Computed values

## Ga6PAs2Sb3 [Pm, No. 6]
PET-MAD-S 1.6 (machine-learned potential) results
modulus of rigidity (Hill average): 36.69 GPa
E_Hill: 90.73 GPa
νH: 0.236
Vickers hardness (empirical model): 5.540 GPa
longitudinal sound speed in the polycrystalline material: 4.483 km/s
polycrystalline shear wave velocity: 2.633 km/s

## AsTe3 [R3m, No. 160]
PBEsol results
crystallographic density Dx: 6.915 g/cm³
avg. NN distance rNN: 2.964 Å
lattice parameter a: 3.998 Å
unit-cell edge length c: 23.82 Å
avg. NN distance at the As site (6 neighbors): 2.907 Å